DFT results

Calculations on the H–vacancy complex (H(i)–V(N)) in hexagonal boron nitride (at the measured lattice, charge -1, spin 1/2, about Cs symmetry, nucleus: B with 1 H at 1.17 Å and 2 N at 1.43 Å, 2.64 Å from the atom with the most spin) with PBEsol on HSE06 geometries yield an isotropic component of the boron-11 hyperfine interaction of 22.5 MHz, an axial part b of the boron-11 hyperfine tensor (where A∥ = a + 2b) of 2.57 MHz, a CQ(¹¹B) of 4.49 MHz and a ∫(ρ↑ − ρ↓) dV over the atom's Voronoi cell of 0.026 electrons.